Simulation summary

MgZnHgO3 (P2/m), -1% uniaxial strain along [001] by PBEsol => theoretical band gap 0.9 eV